Simulation summary

## monoclinic In$_{8}$PAs$_{6}$Sb (Cm, no. 8), neutral vacancy on the indium sublattice (site 3 of 8), 32 atoms per supercell, pure elements as reference
BEEF-vdW results
remark: doubtful: it includes the strain energy of another functional's geometry
formation energy: 2.67 eV

## Ba2TlPCl2 (P-6m2), (11-20) surface, 8.9 Å film
WC results
electron affinity: 2.40 eV